DFT results

## Rb2AsPS4 (space group #1)
rev-vdW-DF2 results
remark: doubtful: it includes the strain energy of another functional's geometry
mixing energy relative to RbAsS2 and RbPS2 in the Cc structure: -2.855 meV per atom